DD-r2SCAN predicts that W in an interstitial position (W_i) in cubic GaAs (spin magnetic moments of 1 and 0 μB in charge states +1 and 0, respectively) has a ΔQ (+1/0) of 2.94 amu^½ Å and a maximum atomic displacement between charge states +1 and 0 of 0.16 angstrom.

HISS gives vanadium (V, which isn't a vacancy) on B's site in BN (F-43m) (net spin 2 μB at charge 0 and 3 μB at charge -1) a ΔQ (0/-1) of 0.80 amu^½ Å and a maximum atomic displacement between charge states 0 and -1 of 0.11 angstrom.

HSE06 gives C on O's site next to interstitial Li in alpha-quartz SiO2 (P3221) (net spin 2 μB at charge +1 and 1 μB at charge 0, in a metastable form at charge 0) (remark: the pair isn't bound at some charges) a ΔQ (+1/0) of 1.87 amu^½ Å and a maximum atomic displacement between charge states +1 and 0 of 0.24 angstrom.

DD-r2SCAN gives a Mg-vacancy complex (Vac_C–Mg_C) in cubic diamond (C) (spin magnetic moments of 1 and 0 μB in charge states +1 and 0, respectively) (remark: the spin is unsure; may be a broken-symmetry spin state) a ΔQ (+1/0) of 0.36 amu^½ Å and a maximum atomic displacement between charge states +1 and 0 of 0.04 angstrom.

HSE06 predicts that a vacant Sc site (Vac_Sc) in bixbyite Sc2O3 (6-fold O-coordinated Sc site, mean distance 2.12 Å, total magnetic moment 0 μB for q = +1 and 1 μB for q = 0) (remark: the spin is unsure; may be a broken-symmetry spin state) has a ΔQ (+1/0) of 2.02 amu^½ Å and a maximum atomic displacement between charge states +1 and 0 of 0.17 angstrom.

r2SCAN gives a vacant In site paired with a substitutional F impurity at the O site (Vac_In–F_O) in bixbyite In2O3 (6-fold O-coordinated In site, mean distance 2.19 Å, total magnetic moment 2 μB for q = +2 and 1 μB for q = +1) (remark: the same atoms are lower as another defect; one charge would lose its carrier to a band) a ΔQ (+2/+1) of 2.03 amu^½ Å and a maximum atomic displacement between charge states +2 and +1 of 0.11 angstrom.

DD-r2SCAN predicts that Mg on Si's site next to Si on N's site in beta-Si3N4 (P63/m) (on the N site with 3 Si neighbours at a mean 1.73 Å, net spin 1 μB at charge +2 and 0 μB at charge +1, in a metastable form at charge +2) has a ΔQ (+2/+1) of 1.74 amu^½ Å and a maximum atomic displacement between charge states +2 and +1 of 0.23 angstrom.

HSE06 gives Mg on Si's site next to a vacancy of Si in 4H-SiC (P63mc) (on the quasi-cubic site of Si and the quasi-cubic site of Si, net spin 1 μB at charge +1 and 0 μB at charge 0) (remark: the spin is unsure; may be a broken-symmetry spin state; the same atoms are lower as another defect) a ΔQ (+1/0) of 0.92 amu^½ Å and a maximum atomic displacement between charge states +1 and 0 of 0.12 angstrom.

r2SCAN predicts that a substitutional Si impurity at the La site (Si_La) in hexagonal La2O3 (#164) (spin magnetic moments of 1 and 0 μB in charge states 0 and -1, respectively, metastable in charge state 0) (remark: one charge is never the lowest (negative U)) has a ΔQ (0/-1) of 2.86 amu^½ Å and a maximum atomic displacement between charge states 0 and -1 of 0.28 angstrom.

DD-r2SCAN predicts that a vacant O site paired with a substitutional C impurity at the O site (Vac_O–C_O) in β-Ga2O3 (3-fold Ga-coordinated O site (mean distance 1.91 Å) and 4-fold Ga-coordinated O site (mean distance 2.01 Å), total magnetic moment 1 μB for q = -1 and 0 μB for q = -2, metastable configuration for q = -2) (remark: one charge is never the lowest (negative U)) has a ΔQ (-1/-2) of 3.14 amu^½ Å and a maximum atomic displacement between charge states -1 and -2 of 0.31 angstrom.

r2SCAN predicts that a substitutional As impurity at the O site (As_O) in α-Al2O3 (#167) (spin magnetic moments of 0 and 1 μB in charge states +3 and +2, respectively, metastable in charge state +3) (remark: it has rearranged away from the named sites; one charge is never the lowest (negative U)) has a ΔQ (+3/+2) of 3.61 amu^½ Å and a maximum atomic displacement between charge states +3 and +2 of 0.34 angstrom.

r2SCAN gives a vacant O site paired with a substitutional Si impurity at the Hf site (Vac_O–Si_Hf) in HfZrO4 (#7) (at an O site coordinated by 2 Hf and 2 Zr (mean distance 2.19 Å), magnetic moment 1 μB in charge state +1 and 0 μB in charge state 0, metastable configuration in charge state 0) (remark: one charge is never the lowest (negative U)) a ΔQ (+1/0) of 2.17 amu^½ Å and a maximum atomic displacement between charge states +1 and 0 of 0.10 angstrom.

HSE06 gives Ga substituting for Hf near the a-HfO2/a-InGaZn4O7 interface (d = 1.2 Å from interface 2 into a-HfO2, local coordination 6 × O) (remark: one site in one model; a metastable level; involves a charge at which the stack's own anions bond to each other; this method missed its lab check; includes rebonding) a ΔQ (+1/0) of 9.0 amu^½ Å.

HSE06 gives a substitutional vanadium impurity at the Ga site in cubic GaP (spin magnetic moments of 2 and 3 μB in charge states 0 and -1, respectively) a ΔQ (0/-1) of 2.05 amu^½ Å and a maximum atomic displacement between charge states 0 and -1 of 0.18 angstrom.

r2SCAN predicts that Al on Hf's site in HfO2 (Pca21) (net spin 2 μB at charge +1 and 1 μB at charge 0) (remark: the same atoms are lower as another defect; one charge would lose its carrier to a band) has a ΔQ (+1/0) of 2.48 amu^½ Å and a maximum atomic displacement between charge states +1 and 0 of 0.12 angstrom.

HSE06+D3(BJ) gives interstitial H near the interface of amorphous SiO2 on monolayer MoS2 (0.4 Å into the monolayer MoS2 from interface 1, bonded to 1 O at charge +1, bonded to 1 S at charge -1) (remark: one site in one model; includes a wider rearrangement of the stack; its depth differs with its charge; this method missed its lab check; includes rebonding) a ΔQ (+1/-1) of 6.6 amu^½ Å.

HSE06 gives a substitutional Co impurity at the Sn site (Co_Sn) in rutile SnO2 (spin magnetic moments of 3 and 4 μB in charge states 0 and -1, respectively, metastable in charge state 0) (remark: a lower electronic state was found) a ΔQ (0/-1) of 1.64 amu^½ Å and a maximum atomic displacement between charge states 0 and -1 of 0.13 angstrom.

HISS predicts that a vacant La site (Vac_La) in rhombohedral perovskite LaAlO3 (spin magnetic moments of 5 and 4 μB in charge states +2 and +1, respectively) has a ΔQ (+2/+1) of 3.41 amu^½ Å and a maximum atomic displacement between charge states +2 and +1 of 0.25 angstrom.

HSE06 gives a near-interface V_Ga at HfO2/GaAs(110) (5.0 Å into GaAs from interface 2, lower (110) face of GaAs against HfO2, site bonded to 4 As) (remark: one site in one model; the defect moves or rebonds away from this site; this method missed its lab check; includes rebonding) a ΔQ (+1/-2) of 20.3 amu^½ Å.

DD-r2SCAN gives a substitutional vanadium impurity at the Hf site in HfSiO4 (#141) (spin magnetic moments of 2 and 3 μB in charge states -1 and -2, respectively) a ΔQ (-1/-2) of 2.41 amu^½ Å and a maximum atomic displacement between charge states -1 and -2 of 0.27 angstrom.

HSE06 gives oxygen interstitial near the heterointerface of an amorphous HfO2 film on amorphous InGaZnO4 (3.8 Å into amorphous HfO2 from interface 1, bonded to 3 Hf at charge +2 and to 1 Ga + 2 Hf + 1 In at charge -2) (remark: one site in one model; a metastable level; the defect moves or rebonds away from this site; its depth differs with its charge; this method missed its lab check; includes rebonding) a ΔQ (-1/-2) of 32.1 amu^½ Å.

HSE06 predicts that a substitutional Fe impurity at the Ge site (Fe_Ge) in rutile GeO2 (#136) (spin magnetic moments of 3 and 2 μB in charge states +1 and 0, respectively) has a ΔQ (+1/0) of 1.00 amu^½ Å and a maximum atomic displacement between charge states +1 and 0 of 0.05 angstrom.

HSE06 predicts that V_O near the HfSiO4/Si(001) interface (interface 2: lower (001) Si face in contact with HfSiO4, site 1.2 Å inside a-HfSiO4, coordinated by 1 Hf + 1 Si) (remark: one site in one model; one charge is only metastable; not converged with the cell's size; a lower structure may be missing; this method missed its lab check; includes rebonding) has a ΔQ (+2/0) of 19.3 amu^½ Å.

HSE06 gives Ge on Si's site next to N on Si's site in diamond cubic Si (Fd-3m) (net spin 1 μB at charge 0 and 0 μB at charge -1) a ΔQ (0/-1) of 2.97 amu^½ Å and a maximum atomic displacement between charge states 0 and -1 of 0.30 angstrom.

HSE06 gives a substitutional Cr impurity at the Al site (Cr_Al) in zinc-blende AlAs (#216) (spin magnetic moments of 3 and 4 μB in charge states 0 and -1, respectively) a ΔQ (0/-1) of 2.42 amu^½ Å and a maximum atomic displacement between charge states 0 and -1 of 0.13 angstrom.

r2SCAN gives a vacant N site paired with a substitutional Zn impurity at the Al site (Vac_N–Zn_Al) in wurtzite AlN (#186) (spin magnetic moments of 1 and 0 μB in charge states +1 and 0, respectively) a ΔQ (+1/0) of 2.94 amu^½ Å and a maximum atomic displacement between charge states +1 and 0 of 0.30 angstrom.

HSE06 predicts that an interstitial H atom near the interface of a Si2N2O layer on Si(001) (4.5 Å from interface 2 in a-Si2N2O, bonded to 1 N for q = +1 and to 1 N for q = -1) (remark: one site in one model; one charge is only metastable; its rebonding leaves an atom further out short of a bond; the H stays a proton, with its electrons on the stack's own atoms; its depth differs with its charge; this method missed its lab check; includes rebonding) has a ΔQ (+1/-1) of 11.0 amu^½ Å.

DD-r2SCAN gives a substitutional As impurity at the O site (As_O) in B4 ZnO (spin magnetic moments of 1 and 2 μB in charge states +2 and +1, respectively, metastable in charge state +2) (remark: one charge is never the lowest (negative U); a lower electronic state was found) a ΔQ (+2/+1) of 2.89 amu^½ Å and a maximum atomic displacement between charge states +2 and +1 of 0.18 angstrom.

HSE06 gives P_In point defect close to the Al2O3/InP(001) interface, In-terminated on the InP side (d = 0.9 Å from interface 1 on the InP side, upper InP (001) face with cation termination contacting Al2O3, 2×O + 2×P coordination) (remark: one site in one model; includes a wider rearrangement of the stack; this method missed its lab check; includes rebonding) a ΔQ (+2/0) of 11.5 amu^½ Å.

HSE06 predicts that oxygen interstitial near the heterointerface of an amorphous Al2O3 film on amorphous In3GaZn2O8 (2.8 Å inside amorphous In3GaZn2O8 from interface 1, coordinated by 1 In, 1 O and 1 Zn in the +2 charge state and by 1 Al, 2 In and 1 Zn in the -2 state) (remark: one site in one model; one charge is only metastable; the glass itself may hold the carrier; not converged with the cell's size; its depth differs with its charge; this method missed its lab check; includes rebonding) has a ΔQ (0/-1) of 17.6 amu^½ Å.

DD-r2SCAN gives a substitutional In impurity at the Ga site paired with a substitutional Fe impurity at the Ga site (In_Ga–Fe_Ga) in hexagonal GaN (spin magnetic moments of 4 and 5 μB in charge states +1 and 0, respectively) a ΔQ (+1/0) of 0.95 amu^½ Å and a maximum atomic displacement between charge states +1 and 0 of 0.07 angstrom.

HSE06 predicts that the Ti interstitial near the SiO2/Si(001) interface (model 2) (1.0 Å into the Si from interface 1, bonded to 3 O + 1 Si at charge +2, bonded to 3 O + 1 Si at charge -1) (remark: one site in one model; a metastable level; includes rebonding) has a ΔQ (+1/0) of 12.2 amu^½ Å.